[PBE0-D3(BJ)//ωB97X-D3(BJ)] gas-phase dissociative electron attachment e⁻ + WCpH → WH + Cp⁻ (remark: not checked against measurements): thermochemical threshold energy at 0 K = 2.26 eV